First-principles data

Formula, Symmetry, Method, Result
LaSnSb3, Pbcm, r²SCAN+rVV10, states at the Fermi level 0.38 per eV per atom
RuIrO4, Cmmm, r²SCAN, colour CIELAB (L*) 57; colour CIELAB (a*) 20; colour CIELAB (b*) 12; colour CIELAB (C*) 24
triclinic WTa4Ti2, No. 2, r²SCAN, reflectance (450 nm) 48 %; reflectance (550 nm) 48 %; reflectance (633 nm) 54 %; reflectance (650 nm) 56 %
Zr2Nb3Ru, P63/mmc, r²SCAN, absorption of a small sphere in water (400 to 700 nm) 12 μm²/μm³; absorption of a small sphere in water (700 to 1350 nm) 3.1 μm²/μm³